Simulation summary

crystal & theory & remark & result \\
\hline
hexagonal Ti(10$\bar{1}$0)/tetragonal PdS(001) & r2SCAN+rVV10 & this method failed a lab check: work of separation & W$_{sep}$ 4.57 J m-2 \\
Si channel with an amorphous Ge$_{0.6}$Al$_{0.4}$O$_{1.1}$N$_{0.47}$ dielectric & dielectric-dependent PBE0 & a learned potential made the glass; this method failed its lab check & computed insulator band gap 5.122 eV \\